hydroxylated α-Al2O3(0001) surface with 15.3 bridging OH groups per nm², surface O atom (bonded to H and 2 Al, and to Al of the adsorbate; donating 2 H bonds to O; 0.1 Å above the adsorbate-free surface's top heavy atom) beside the adsorbed product of the step O-AlMe2* + O3 → O-AlMe(OOOMe)* (earlier: AlMe3 monomer binds at O-H and loses Me as CH4), coverage 0.73 per nm² / HSE06 ΔSCF on r2SCAN+rVV10 geometries (remark: its lab check passed, but had no case like this; the product may have lower forms) / core-level O 1s binding energy (from the vacuum level of the adsorbate-free surface, calibrated to one measured line) 536.19 eV / core-level O 1s binding-energy shift (relative to the substrate's own line) 2.04 eV
Cu(111) surface step from CuO(acac)* to Cu(acac)* + O*, acac: acetylacetonate / rev-vdW-DF2 (remark: the saddle has no imaginary mode on a rigid slab) / Cu-O distance in the transition state (breaking bond) 2.77 Å / net Bader charge on the adsorbate in the transition state -1.00 e / zero-point correction to the forward barrier -0.01 eV
reaction Ti(CH3)2Cp2* → Ti(cyclo[CCHCHCHCH])(CH3)2(Cp)* + H* on Si-terminated C54-TiSi2(111) / harmonic transition-state theory on RPBE//rev-vdW-DF2 / log10 of the backward rate constant in s⁻¹ (300 °C, per site at unit coverages) -0.3 / log10 of the reaction probability per collision from the gas (300 °C) -22.6
rearranged form of amorphous SiO2 with F, one impact of a neutral 50 eV Ar atom, incident along the normal, aimed at a point 0.1 Å from the middle of the widest gap between the top atoms, on a line that passes 1.84 Å from F 0.5 Å below the top and 1.56 Å from O 1.2 Å below the top, slab at 0 K / PBEsol on r2SCAN geometries (remark: not checked against measurements; a longer run might end differently; one trajectory, not a mean; a learned potential made the glass) / lasting energy change (of the relaxed slab holding the Ar and whatever left it, at rest, over the untouched slab and the free projectile) 3.45 eV
SiOCN glass (H atomic fraction 11%, model stoichiometry Si40O40N18C10H14), one H2 molecule / r2SCAN on r2SCAN+rVV10 geometries (remark: not checked against measurements; the glass is a bond-switching model) / solution energy at the lowest site (from the free gas, negative if bound, median over 5 cells) -0.05 eV
one Ca atom on unsupported monolayer h-BN with a four-atom pore (one B and its three neighbours missing), where it lands, in a periodic sheet of 68 atoms / HSE06+rVV10 on r2SCAN+rVV10 geometries / highest filled level relative to the vacuum (on the atom's side) -2.99 eV / lowest empty level relative to the vacuum (on the atom's side) -2.28 eV
oxidation of the Si–Ge bond in the SiGe cluster model SiH2(GeH3)-GeH3 by H2O2 in aqueous solution, 3 further explicit waters, etchant at 1 mol/L, multistep oxidation / DLPNO-CCSD(T)/CBS//B3LYP-D4 plus ωB97M-V/SMD solvation (remark: this method missed its lab check; ωB97M-V's barriers for Ge and SiGe are far above those from measured etch rates) / Gibbs energy barrier at 25 °C (largest rise from the reactants or any minimum reached first) 132.1 kJ/mol / log10 of the Eyring rate per bond in s⁻¹ (25 °C, 1 mol/L of etchant) -10.4
ZrP2 (space group Pnma), r2SCAN structure, axes b < a < c / r2SCAN / ballistic conductance per area (across the (001) plane) 0.0874 ×10¹⁵ S/m² / ballistic conductance per area (across the (100) plane) 0.171 ×10¹⁵ S/m² / ballistic conductance per area (across the (010) plane) 0.141 ×10¹⁵ S/m² / ballistic conductance per area (across the (110) plane) 0.152 ×10¹⁵ S/m² / ballistic conductance per area (across the (101) plane) 0.151 ×10¹⁵ S/m² / ballistic conductance per area (across the (011) plane) 0.138 ×10¹⁵ S/m²